When Mg-doped anatase TiO₂ with 1 Mg substituting for Ti and 1 oxygen vacancy per 8 formula units (lowest-energy ordering found, mechanically free, monoclinic Cm, ideal anatase axes chosen so that a ≤ b) is calculated with r2SCAN+rVV10 (remark: this method missed its lab check; the anatase cell is probably only metastable; the cell is polar, so this may be a frozen ferroelectric's response), the soft-mode frequency along a is 185 cm-1, the soft-mode frequency along b is 52 cm-1, the soft-mode frequency along c is 352 cm-1, the soft-mode share of the ionic permittivity along a is 0.15, the soft-mode share of the ionic permittivity along b is 0.27 and the soft-mode share of the ionic permittivity along c is 0.29.

When polar orthorhombic (Pca21) ZrO2 with Ce on 6.25% of the cation sites, with the dopants filling adjacent cation planes in turn, normal to the polar phase's b axis (stress-free, Zr30Ce2O64 cell, uniform polarization reversal through the tetragonal structure) is calculated with HSE06 on r2SCAN+rVV10 geometries, the calculated band gap (at the transition state) is 4.18 eV.

We ran rev-vdW-DF2 on SiBrCH₃ adsorbate on the silicon-terminated (112) face of tetragonal-phase WSi₂ and found that its shortest bond from adsorbate Si to surface Si is 2.28 Å, its shortest bond from adsorbate Si to surface W is 2.58 Å, its C-H bond length within the adsorbate is 1.10 Å, its C-Si bond length within the adsorbate is 1.88 Å and its Si-Br bond length within the adsorbate is 2.29 Å.

We ran r2SCAN meta-GGA on an In atom (bonded to 6 O; to 5 O without the defect; 3.74 Å from the defect) at an O vacancy holding one H (charge +1; as H on metal; the missing O was bonded to 3 Ga and 1 Zn; nearest metals Ga at 1.8 Å, Ga at 2.2 Å, Ga at 2.3 Å, Zn at 2.3 Å and Ga at 2.9 Å) in amorphous oxide with a metal composition of In:Ga:Zn = 1:3:2 (remark: not checked against measurements; a learned potential made the glass; without the cell's charged background, about 0.2 eV higher per unit of positive charge; with the core hole its sign may differ) and found that its initial-state In 1s binding-energy shift (relative to its element's mean in the defect-free film) is 0.34 eV and its initial-state In 1s binding-energy shift (relative to the same atom without the defect) is 0.03 eV.

When the surface reaction HCl* + O* → OH* + Cl* on the Ru(0001) surface is calculated with RPBE//rev-vdW-DF2 (remark: a lower minimum lies just before the saddle; the top lies below the separated reactants or products), the activation barrier from the separately adsorbed reactants is -0.04 eV.

When an O atom (bonded to 1 In and 2 Zn; to 1 In and 3 Zn without the defect; 1.45 Å from the defect) at interstitial H (charge +1; as a hydroxyl; nearest metals Zn at 2.3 Å, Zn at 2.4 Å, In at 2.6 Å, In at 2.6 Å and In at 2.8 Å) in amorphous oxide with a metal composition of In:Ga:Zn = 3:1:2 is calculated with LAK on r2SCAN geometries (remark: such values missed their lab check; a learned potential made the glass), the quadrupole coupling C_Q of ¹⁷O is 2.78 MHz.

We ran rev-vdW-DF2 with HSE06 band edges on Sb on Ga's site in α-Ga2O3 (space group R-3c) (with the pure elements as reservoirs) (remark: not checked against measurements) and found that its formation energy with Fermi level in mid gap is 1.35 eV and its most stable charge with Fermi level in mid gap is 2 e.

We ran r2SCAN+rVV10 on wurtzite AlN doped with 16.7% Y on the cation sites (unstressed, one Al₄₀Y₈N₄₈ SQS, uniform polarity inversion across the flat-layer hexagonal state) and found that its spontaneous polarization (half the charge switched along c) is 120.0 μC/cm², its mean travel of the anions relative to the cations is 1.147 Å and its effective charge of an anion over its travel is -2.98 e.

We ran B2GP-PLYP-D3(BJ)//ωB97X-D3(BJ) on the gas-phase dissociative ionization e⁻ + CuCp(PMe3) → CuCp + PMe3⁺ + 2 e⁻ (remark: not checked against measurements) and found that its thermochemical threshold energy at 0 K is 10.11 eV.

When YPt2 (space group Fd-3m) (r2SCAN structure) is calculated with LAK + Boltzmann transport with a constant mean free path (remark: the same calculation in r2SCAN missed its lab check), the ordinary weak-field Hall coefficient at 295 K (negative if electron-like) is 2.46 ×10⁻¹⁰ m³/C.

We ran RPBE on r2SCAN geometries on the ISF on (111) in a chemically disordered fcc Cu₀.₉₁₇Pd₀.₀₈₃ alloy (in the absence of segregation) (remark: the same calculation in r2SCAN missed its lab check) and found that its fault energy is 50.2 mJ/m².

When gaseous Be(OiPr)2 is calculated with PBE0-D3(BJ), the dipole moment is 1.28 D, the HOMO energy is -7.63 eV, the calculated HOMO-LUMO gap is 7.34 eV, the zero-point energy is 521.6 kJ/mol, the standard entropy at 298 K is 458 J/(mol K) and the harmonic wavenumber of the strongest infrared band is 1568 cm-1.

We ran binary-encounter-Bethe (BEB) theory on Hartree-Fock orbitals with an ωB97M-V threshold on gaseous Ru(O2CH) (name: (formato)ruthenium) (remark: not checked against measurements; Hartree-Fock's electronic state may differ from DFT's) and found that its total electron-impact ionization cross section at 10 eV is 0.213 Å², its total electron-impact ionization cross section at 12 eV is 0.675 Å², its total electron-impact ionization cross section at 15 eV is 1.91 Å², its total electron-impact ionization cross section at 20 eV is 4.00 Å², its total electron-impact ionization cross section at 30 eV is 7.06 Å² and its total electron-impact ionization cross section at 50 eV is 9.72 Å².

We ran HSE06 ΔSCF on r2SCAN+rVV10 geometries on a Cl atom (bonded to Sn; 1.4 Å above the adsorbate-free surface's top heavy atom; one of 3 alike) of intact adsorbed SnCl4 on (101)-oriented α-cristobalite SiO₂ with a single-silanol surface concentration of 4.9 × 10¹⁴ cm⁻² (areal coverage of 0.61 per square nanometer) (remark: not checked against measurements) and found that its core-level Cl 2p3/2 binding-energy shift (relative to Cl bonded to Sn in gaseous SnCl4) is -1.06 eV.

We ran r2SCAN+rVV10//rev-vdW-DF2 on cyclo[C(CHCH)CHCHCHCHCH] adsorbed on Mo(321) (remark: the same calculation in rev-vdW-DF2 missed its lab check) and found that its formation energy (against CH4(g) and H2(g)) is 6.26 eV.

When a C atom (in C4F5; bonded to F and C, and to N of the surface) of reacted hexafluorobutadiene (split into C4F5 (on N) and F (on Si)) on amorphous Si₃N₄ bearing 4.3 NH₂ groups and 4.3 NH groups per square nanometer (areal coverage of 0.86 per square nanometer) is calculated with HSE06 ΔSCF on r2SCAN+rVV10 geometries (remark: its lab check passed, but had no case like this; one small patch, and a learned potential made the glass; the surface is metastable, as it has a lower form; other products may be lower), the core-level C 1s binding energy (from the vacuum level of the adsorbate-free surface, calibrated to one measured line) is 292.32 eV.

When a Zn atom (bonded to 5 O; 3.74 Å from the defect) at an O vacancy (charge 0; the missing O was bonded to 3 In and 1 Zn; nearest metals Zn at 1.8 Å, In at 2.0 Å, In at 2.5 Å, In at 2.7 Å and Zn at 2.8 Å) in a-InZnO (In:Zn = 1:1) is calculated with HSE06 on r2SCAN geometries (remark: such values missed their lab check; a learned potential made the glass), the quadrupole coupling C_Q of ⁶⁷Zn is 17.9 MHz.

We ran r2SCAN+rVV10 on a free-standing (110) film of 10 cation layers cut from rock salt (Fm-3m) MgO (2×2 cell, with 3 H2O taken up on each face per 50 Å² cell) (remark: this method missed its lab check) and found that its surface energy (mean of both faces, relative to the crystal and free H2O at 0 K) is 0.30 J/m2 and its energy change from the bare film (per H2O taken up, negative if favorable) is -2.478 eV.

We ran r2SCAN ΔSCF on the v_O-v_O complex in monoclinic ZrO₂ (charge 0, on the O site with 4 Zr at 2.15 to 2.27 Å, atom: Zr with 5 O at 2.04 to 2.22 Å, 2.2 Å from the defect) (remark: such values missed their lab check, which had only other elements) and found that its core-level Zr 3d binding-energy shift (relative to the perfect crystal) is -1.38 eV, its initial-state part of the Zr 3d shift (relative to the perfect crystal) is -0.60 eV and its final-state (screening) part of the Zr 3d shift (relative to the perfect crystal) is -0.78 eV.

When the reaction Al(CH3CH(CH2)CH3)I2* → AlI2* + CH3CH(CH2)CH3* on Al-terminated θ-CuAl2(001) is calculated with rev-vdW-DF2 (remark: this method missed its lab check), the activation barrier from the adsorbed reactant is 0.83 eV and the energy of the transition state relative to the gas-phase reactant is -1.27 eV.

When the gas-phase reaction [ZnHF]2 → 2 ZnHF is calculated with PBE0-D3(BJ) (remark: not checked against measurements), the dissociation enthalpy at 298 K is 117.8 kJ/mol and the reaction entropy at 298 K and 1 bar is 135 J/(mol K).

We ran rev-vdW-DF2 on solid Cu(C15H21N2)2 (C15H21N2 has SMILES CN=C(C=C(C)[N-]CC(C)C)c1ccccc1) (molecular solid crystallizing in C2/c, primitive cell containing 2 formula units) and found that its mean Cu-N bond length is 1.965 Å, its shortest intermolecular C-H contact is 2.67 Å, its shortest intermolecular H-H contact is 2.14 Å, its shortest intermolecular C-C contact is 3.46 Å and its shortest intermolecular Cu-C contact is 4.33 Å.

When a water interstitial (H2O or 2 OH) in a-InGaZnO₄ (low density, 5.53 g cm⁻³) (at a site beside a void where it rests at charge 0 as two hydroxyls, with O bonded to Ga at 1.87 Å, Zn at 1.94 Å, and O bonded to Zn at 2.02 Å, Zn at 2.02 Å, In at 2.42 Å, Fermi level at the conduction band minimum, against water vapour) is calculated with HISS (remark: a learned potential made the glass; not checked against measurements, and a related check on crystals missed; without dispersion; one site in one model), the formation energy (charge 0) is -0.97 eV.

We ran harmonic transition-state theory on r2SCAN+rVV10//rev-vdW-DF2 on HCOOH* → HCOO* + H* on Cp-precovered Rh(111) (1.9 Cp/nm²) (A = 1.57 nm²) (remark: the same calculation in rev-vdW-DF2 missed its lab check on clean surfaces' barriers; an adsorbed state may be short-lived; the slab's lower magnetic state isn't used) and found that its log10 of the forward rate constant in s⁻¹ (200 °C) is 12.4, its log10 of the forward rate constant in s⁻¹ (300 °C) is 12.5 and its log10 of the forward rate constant in s⁻¹ (400 °C) is 12.6.

When the point defect Ti_Hf in baddeleyite-type HfO₂ (N_defect = 1E+20 cm-3, zero defect charge) is calculated with PBEsol (partly with r2SCAN force constants) + T-matrix and Boltzmann transport (remark: the same calculation in r2SCAN missed its lab check; the host's anharmonic force constants fit less well than usual), the mean phonon-defect scattering rate from the force-constant change alone (1.5 THz) is 0.70 ns⁻¹, the mean phonon-defect scattering rate from the force-constant change alone (2 THz) is 4.0 ns⁻¹, the mean phonon-defect scattering rate from the force-constant change alone (3 THz) is 34 ns⁻¹, the mean phonon-defect scattering rate from the force-constant change alone (4 THz) is 29 ns⁻¹, the mean phonon-defect scattering rate from the force-constant change alone (6 THz) is 31 ns⁻¹ and the mean phonon-defect scattering rate from the force-constant change alone (8 THz) is 46 ns⁻¹.

We ran LAK on r2SCAN geometries on a Ga atom (bonded to 4 O at 1.85 to 1.93 Å) in amorphous In-Ga oxide (In:Ga = 1:2) (defect-free, quenched sample 2) (remark: such values missed their lab check; a learned potential made the glass) and found that its quadrupole coupling C_Q of ⁷¹Ga is 15.2 MHz.

We ran CCSD(T)//PBE0-D3(BJ) on the gas-phase reaction SbH2(NCO) → SbH + HNCO (remark: not checked against measurements; the products need a change of spin) and found that its activation enthalpy at 298 K (one step) is 200.9 kJ/mol.

When the Zn_Si-Bi_Si complex in Si (spin state with total moment 1 μB for defect charge 0 and 0 μB for defect charge -1) is calculated with HSE06 hybrid DFT (remark: such values missed their lab check), the relaxation energy (charge 0, from the geometry of charge -1) is 0.08 eV, the Huang Rhys factor (charge 0, from the geometry of charge -1) is 3.7, the effective phonon energy (charge 0, along the 0/-1 configuration coordinate) is 22 meV, the relaxation energy (charge -1, from the geometry of charge 0) is 0.13 eV, the Huang Rhys factor (charge -1, from the geometry of charge 0) is 5.1 and the effective phonon energy (charge -1, along the 0/-1 configuration coordinate) is 26 meV.

We ran r2SCAN+rVV10 on the band of the N-H stretch of hydrogen-bonded NH bonded to three Al (one mode per cell) at the reacting site after the step N-H* + MoO2Cl2 → N-MoO2Cl* + HCl on AlN(101̄0) with NH₂ and H coadsorbed one per site on all first-layer Al and N atoms respectively (simulation cell of 0.9 nm²) (remark: not checked against measurements; the product may have lower forms) and found that its infrared intensity (per cell, field normal to the surface) is 82 km/mol.

We ran HISS on interstitial H near the interface of amorphous Al2O3 on amorphous InGaZn4O7 (4.5 Å into the amorphous Al2O3 from interface 1, bonded to 1 O at charge +1, bonded to 2 Al at charge -1) (remark: one site in one model; one charge is only metastable; the same calculation in HSE06 missed its lab check) and found that its transition level above valence band of amorphous InGaZn4O7 (+1/0) is 6.08 eV and its transition level above valence band of amorphous InGaZn4O7 (+1/-1) is 4.27 eV.

When diffusion of the Al vacancy along the coincidence interface of Al-terminated θ-CuAl2(001) with two sheets of graphene (supercell with 3:20 surface unit cells, rotation angle 15°, in-plane strains in graphene of 3.5% and -0.4%) is calculated with RPBE+D4 (remark: the same calculation in r2SCAN missed its lab check; an idealized interface; its dispersion energy is unsure), the segregation energy from the same defect in bulk CuAl2 (negative if bound) is -0.85 eV.

When the aqueous cleavage of the Si-O bond of SiF3-OSi(CH3)3 (a cluster model of a silylated oxide or low-k film) by HF2⁻ (3 further explicit waters, etchant at 1 mol/L, associative path) is calculated with r2SCAN-D4/SMD//B3LYP-D4 (remark: this method missed its lab check; the change with temperature is unreliable; rough, as its top isn't a saddle), the log10 of the Eyring rate per bond in s⁻¹ (80 °C, 1 mol/L of etchant) is 7.2.